* aluminum tetraoxycarbide (space group Cmc2<sub>1</sub>, #36), (001) plane strained biaxially by +1%, remaining dimensions unchanged: DFT (PBEsol) lowest optical phonon at the zone centre (negative if imaginary) 152.9 cm⁻¹, mean electronic relative permittivity 3.373, long-wavelength refractive index (mean over directions) 1.837; vs experimental value: unstrained Al4CO4 (orthorhombic): refractive index 2.01 (at 589 nm, greatest principal value)
* TiSSe (space group P-3m1, #164): r2SCAN+D3(BJ) lowest optical phonon at the zone centre (negative if imaginary) 32.21 cm⁻¹